- gaseous Al(acac)2, name: bis(acetylacetonato)aluminium: ωB97M-V//ωB97X-D3(BJ) (remark: a ground state's spin is unsure; spin-contaminated) C 2p share of the extra electron's orbital in the relaxed anion 67 %, O 2p share of the extra electron's orbital in the relaxed anion 20 %, H 1s share of the extra electron's orbital in the relaxed anion 9 %, share of the extra electron's orbital in the relaxed anion that lies outside the free atoms' occupied shells 4 %, root-mean-square radius of the extra electron's orbital in the relaxed anion 2.0 Å
- gaseous Hthd, name: 2,2,6,6-tetramethyl-3,5-heptanedione (enol): ωB97M-V//ωB97X-D3(BJ) (remark: more diffuse functions might bind the anion more; the ion is at best metastable) C 2p share of the extra electron's orbital in the relaxed anion 70 %, O 2p share of the extra electron's orbital in the relaxed anion 24 %, root-mean-square radius of the extra electron's orbital in the relaxed anion 2.1 Å
- gaseous BBr3(py), name: tribromo(pyridine)boron: ωB97M-V//ωB97X-D3(BJ) C 2p share of the extra electron's orbital in the relaxed anion 74 %, N 2p share of the extra electron's orbital in the relaxed anion 20 %, root-mean-square radius of the extra electron's orbital in the relaxed anion 2.1 Å
- gaseous InMe2(hfac), name: (hexafluoroacetylacetonato)dimethylindium: ωB97M-V//ωB97X-D3(BJ) C 2p share of the extra electron's orbital in the relaxed anion 62 %, O 2p share of the extra electron's orbital in the relaxed anion 28 %, F 2p share of the extra electron's orbital in the relaxed anion 5 %, share of the extra electron's orbital in the relaxed anion that lies outside the free atoms' occupied shells 4 %, root-mean-square radius of the extra electron's orbital in the relaxed anion 2.0 Å